Simulation summary

compound	case	theory	remark	average angle between the molecular tails and the surface normal [°]
hydroxylated (0001) surface of α-Al2O3 with a bridging OH coverage of 15.3 per nm²	ordered monolayer of the silanetriol C12H28O3Si (O-H* + R-Si(OH)3 → O-Si(OH)2R* + H2O, R = dodecyl), areal density 3.41 nm⁻², 2-molecule supercell	rev-vdW-DF2	this kind of calculation missed its lab check; such tilts were far too large; the silanes aren't cross-linked	51.5
clean Cu(111)	ordered monolayer of the thiol C12H10S (R-SH → RS* + ½ H2, R = biphenyl-4-yl), areal density 4.55 nm⁻², 2-molecule supercell	rev-vdW-DF2	this kind of calculation missed its lab check; without the metal adatoms that real thiolates bind; such tilts were far too large	19